r²SCAN run on half-Heusler ScPtSb finished: enthalpy of formation = -1.31 eV atom⁻¹